Calculated properties

Compound & Space group & System & Method & Remark & Result \\
\hline
otherwise hydrogen-saturated 2×1 silicon (001) surface & - & band of the antisymmetric Ge-H stretch of GeH2 bonded to Ge and Si (one mode per cell) at the reacting site after the step Ge2H6(g) → Ge2H5* + H* (at the two atoms of one dimer (bare Si and bare Si)), supercell cross-section 2.4 nm² & DFT-PBEsol & the product may have lower forms & harmonic vibrational frequency 2059 1/cm \\
shorted capacitor of wurtzite Al0.67Sc0.33N (0001) on Pt(111) and under Zr-ended ZrN(111) & - & 8 cation planes thick, ordered alloy with zigzag chains of the rarer cation, fcc Pt and rock-salt ZrN strained to fit the film, abrupt single-domain model, at the top electrode & r2SCAN+rVV10 & this method missed its lab check; includes any change in the interface's bonding & Φn(P away from electrode) − Φn(P toward electrode) 0.59 eV; effective screening length λ_eff 0.025 Å \\
o-HfO2 & Pca21 & Mg(Hf)-Ta(Hf), lowest formation energy configuration for each q & DFT-HSE06 & not checked against measurements & charge-state -1 relaxation volume, Fermi level pinned to the valence band edge -1.7 Å^3; defect relaxation volume in charge state -1 at EF = E_CBM -3.1 Å^3; sensitivity of the defect formation energy to biaxial tensile strain in the (001) plane, charge state -1, electron chemical potential at the VBM 52 meV/%; dE_f/dε (uniaxial stress ∥ [100], tensile ε > 0, q = -1, EF = E_VBM) 28 meV/% \\
C-type Y2O3 & - & Hf(Y)-H(i), charge 0, C1 symmetry, local vibrational mode: the highest of 3 & DFT-r2SCAN & - & fraction of the mode's kinetic energy localized on the defect's H atom 0.98; displacement angle θ relative to ⟨110⟩ (defect H) 8 degrees \\
indium zinc oxide (amorphous, 1 In per 2 Zn) & - & O atom (of a hydroxyl; neighbours Zn at 2.04 Å (which has 4 O), In at 2.16 Å (6 O), Zn at 2.20 Å (5 O); H at 0.974 Å; 0.97 Å from the defect) at interstitial H (charge +1; as a hydroxyl; nearest metals Zn at 2.4 Å, Zn at 2.5 Å, Zn at 2.5 Å, In at 2.6 Å and Zn at 2.6 Å), smeared by 1 eV, energy axis anchored to the peak position measured for ZnO & LAK with a full core hole on r2SCAN geometries & such values missed their lab check; a learned potential made the glass & O K-edge onset energy (σ = 0.25 Mb) 533.73 eV; centroid energy of the O K-edge absorption spectrum between 528 and 548 eV 539.40 eV; O K-edge XANES peak energy (peak 1 of 2) 535.8 eV; O K-edge NEXAFS peak energy (2nd peak out of 2) 541.4 eV \\
uncovered (111) face of platinum & - & Si atom (in C5H16NSi2; bonded to N and 3 C) of reacted SiMe3(NHSiMe3) (split into C5H16NSi2 (on Pt) and CH3 (on Pt)), coverage = 0.94/nm2 & PBEsol ΔSCF on r2SCAN+rVV10 geometries & its lab check passed, but had no case like this; other products may be lower & Si 2p3/2 core-level binding energy relative to EF (calibrated against one experimental peak) 100.41 eV \\
CH3CCH2(a) → CH3CCH(a) + H(a) on the Al-terminated (100) face of NiAl & - & - & harmonic transition-state theory on r2SCAN+rVV10//rev-vdW-DF2 & the same calculation in rev-vdW-DF2 missed its lab check on barriers & log₁₀ of the forward rate constant kf (s⁻¹) at 200 °C 8.0; log₁₀ of the forward rate constant kf (s⁻¹) at 300 °C 8.9; log₁₀ of the forward rate constant kf (s⁻¹) at 400 °C 9.5; base-10 logarithm of the per-site reverse rate constant in s⁻¹ at 300 °C and unit coverages 5.8 \\
Ge(100)-(2×1) passivated with one H per dimer atom (two per dimer) & - & etch step (*Ge)2(*GeH)GeH + H(g) → (*Ge)(*GeH)GeH2 + *Ge• (H• breaking the Ge-Ge back bond), 1.28 nm^2 surface supercell & HSE06-D3(BJ)//r2SCAN+rVV10 & not checked against measurements & reaction energy ΔEr from the isolated reactants to the product -0.94 eV \\
originally bare rutile-type GeO2(110) slab with 5.6 O nm⁻² removed and 2 F added in place of each & - & 1.07 nm^2 surface supercell & RPBE//r2SCAN+rVV10 & sensitive to the slab's thickness & vacuum-level shift ΔE_vac from the unmodified surface, with the slab-interior potential as reference 1.36 eV \\
AlN & - & K(Al), total magnetic moment 1 μB for q = -1 and 0 μB for q = -2 & DFT-r2SCAN & other motions may carry the capture; the carrier moves to other atoms on the way, and a lower barrier may exist; such barriers missed their lab check, and real ones can be far lower & Marcus barrier for hole capture in charge state -2 0.42 eV \\
ordered Mg0.25Zn0.75Se & P-43m & Nb(Mg), ordered alloy & DFT-r2SCAN & the spin is unsure & unpaired electron count at charge +3 0.0; unpaired electron count at charge +2 1; unpaired electron count at charge +1 2; unpaired electron count at charge 0 3; Nb local moment for q = +2 (PAW sphere) 0.76 Bohr magnetons; Nb local moment for q = +1 (PAW sphere) 1.43 Bohr magnetons \\
a-In–Ga–Zn–O with cation ratio In:Ga:Zn = 2:3:1 & - & O atom (bonded to 1 In and 2 Zn; 3.05 Å from the defect) at an O vacancy holding one H (charge +1; as H on metal; the missing O was bonded to 1 In, 1 Ga and 2 Zn; nearest metals Zn at 1.9 Å, Zn at 2.0 Å, Ga at 2.1 Å, In at 2.4 Å and In at 3.3 Å) & DFT-r2SCAN & not checked against measurements; a learned potential made the glass; without the cell's charged background, about 0.2 eV higher per unit of positive charge; with the core hole its sign may differ & initial-state oxygen 1s core-electron binding energy minus its mean value in the film without defects -0.22 eV; initial-state O 1s core-level shift (CLS) from the same atom's binding energy in the pristine structure 0.09 eV \\
reaction chd* → cyclo[CH2CHCHCHCHCH]* + H* on Ru(0001) precovered with 1.9 chd per nm² & - & 1.59 nm² cell, chd: 1,3-cyclohexadiene & harmonic transition-state theory on rev-vdW-DF2 & this method missed its lab check on clean surfaces' barriers; may be too fast, as any rise to the separated fragments isn't counted & log₁₀ of the forward rate constant kf (s⁻¹) at 200 °C 13.0; log₁₀ of the forward rate constant kf (s⁻¹) at 300 °C 13.1; log₁₀ of the forward rate constant kf (s⁻¹) at 400 °C 13.1 \\
β-Ga2O3 & C2/m & S on O's site, on the O site with 3 Ga neighbours at a mean 1.91 Å, net spin 0 μB at charge +4 and 1 μB at charge +3, in a metastable form at charge +4 & DFT-HSE06 & it has rearranged away from the named sites; the same atoms are lower as another defect; one charge is never the lowest (negative U) & transition level (4+/3+) above Ev 1.81 eV; transition level (4+/3+) below Ec 2.40 eV \\
Ti diffusion along the coincidence-site-lattice interface between Cu(111) and Ru(0001) & - & 13:12 surface unit cells, twist angle 16.1°, in-plane strain in Ru of -2.7% and -2.7% & DFT-r2SCAN & this method missed its lab check; an idealized interface & segregation energy relative to the most stable site in bulk Cu (negative = favourable) -0.99 eV \\
gaseous InCl2(NSi2H6) & - & name: dichloro(disilylamido)indium & binary-encounter-Bethe (BEB) theory on G0W0 levels//ωB97X-D3(BJ) & this method missed its lab check & maximum total electron-impact ionization cross section 21.0 Å² \\